Computed values

According to HSE03, tetragonal BaTiO3 (No. 99) has a calculated direct gap Eg,dir of 3.539 eV. Experimentally, BaTiO3 (P4mm) has a smallest direct gap of 3.05 eV (298 K, optical absorption).